## clean Mo(110) surface, surface Mo atom (bonded to 10 Mo, and to In of the adsorbate; level with the adsorbate-free surface's top heavy atom; one of 4 alike) beside reacted InMe3 (split into CH3In (on Mo) and 2 × CH3 (on Mo)), 0.89 nm⁻² coverage
r2SCAN+rVV10 results
remark: other products may be lower
shortest bond length Mo-Mo: 2.62 Å
longest bond length Mo-Mo: 3.21 Å
bond length Mo-In (to the adsorbate): 2.83 Å